Computed values

HSE06 predicts that Cd2NaKSb2 (space group P-3m1, No. 164) has a computed widest DOS gap near the Fermi level E_F of 0.577 eV and a computed HOMO-LUMO gap of 0.577 eV.

r²SCAN gives the point defect Pd_Ni in Au3Ni (space group C2/m, No. 12) (1 in 8) a N(E) within ~0.4 eV of E_F of 0.636 states/eV per atom.